Calculations on a neutral Zn monovacancy (next to 3 Se and 1 Te) in Cd$_3$Se$_4$TeZn$_2$ [R3m] (40-atom cell) with HSE (remark: doubtful) yield a theoretical maximum bandgap in the neighbourhood of the Fermi energy of 1.153 eV. With HSE06+D3(BJ), we obtain for ClI [Cmcm] a theoretical maximum bandgap in the neighbourhood of the Fermi energy of 2.618 eV and a theoretical electronic gap between occupied and empty levels of 2.618 eV. Calculations on LiSrCrF6 [P312] with DD-RSH-CAM yield a theoretical maximum bandgap in the neighbourhood of the Fermi energy of 12.37 eV, a theoretical electronic gap between occupied and empty levels of 12.37 eV and a maximum local spin moment of 2.922 μB. Calculations on Ag$_3$Al$_2$InSe$_6$ [I$\bar{4}$] with HSE yield a theoretical maximum bandgap in the neighbourhood of the Fermi energy of 1.779 eV and a theoretical electronic gap between occupied and empty levels of 1.779 eV.